[DFT-LDA] In3GaSe4 (P3m1), +1% biaxial strain in the (0001) plane (remark: doubtful: the gap is so narrow that the bands may be crossed or inverted): calculated E_g = 0.04 eV
[PBE0] Ca3P2 (P-3m1), -1% uniaxial strain along [11-20]: calculated E_g = 2.43 eV
[r2SCAN+rVV10] Pb2Cd2SeTe3 (Pmmm): calculated E_g = 0.00 eV
[DFT-LDA] hexagonal tungsten molybdenum telluride WMoTe4 (P-6m2), -2.4% biaxial strain in the (0001) plane, other dimensions held: calculated E_g = 0.59 eV
[DFT-LDA] Ti4CoNi3Si4 (Pm), -2% biaxial strain in the (001) plane: calculated E_g = 0.00 eV
[PBE0@PBE] Cs2InBiBrCl5 (I4mm), -0.75% uniaxial strain along [001] (remark: doubtful: the k-points may have missed a band edge, or a crossing of bands): calculated E_g = 2.49 eV
[WC] hexagonal titanium carbide TiC (P63/mmc), +2% biaxial strain in the (10-10) plane: calculated E_g = 0.00 eV
[B3LYP] monoclinic indium aluminum arsenide InAl3As4 (Pm): calculated E_g = 2.23 eV
[DFT (PBEsol)] TiHfS2Se2, two-dimensional structure: calculated E_g = 0.56 eV
[PBE+D3(BJ)] GeS, two-dimensional structure, -0.75% biaxial strain in its plane: calculated E_g = 1.47 eV
[DFT-LDA] CuAgIn5Sn (P4mm), at 1.5 GPa: calculated E_g = 0.00 eV
[r2SCAN meta-GGA] B1 BaS, at 3 GPa: calculated E_g = 2.49 eV [lab value: BaS (NaCl type, Fm-3m) at ambient pressure: band gap = 3.81 eV (single crystal, 2 K, indirect, X conduction band to Γ valence band)]